{"formula": "bare (0001)-oriented β-Si3N4 surface", "case": "C atom (in CH3; bonded to 3 H, and to Si of the surface; one of 2 alike) of reacted AlMe2(OiPr) (split into Al (on N), 2 × CH3 (on Si) and C3H7O (on Si)), coverage 0.67 per nm²", "xc": "PBEsol ΔSCF on r2SCAN+rVV10 geometries", "remark": "its lab check passed, but had no case like this; the surface is metastable, as it has a lower form; other products may be lower", "EB(C 1s) (adsorbate-free surface E_vac = 0, calibrated to one experimental line) [eV]": 289.56}
{"formula": "α-cristobalite SiO2(101) surface with 2.4 OSi(CH3)3 and 2.4 OH groups per nm²", "case": "C atom (in a molecule with no bond to the surface; bonded to O and 2 C; one of 2 alike) of intact adsorbed 2,2,6,6-tetramethyl-3,5-heptanedione (enol), coverage 0.61 per nm²", "xc": "HSE06 ΔSCF on r2SCAN+rVV10 geometries", "remark": "its lab check passed, but had no case like this; one of several forms of this termination", "EB(C 1s) (adsorbate-free surface E_vac = 0, calibrated to one experimental line) [eV]": 292.34}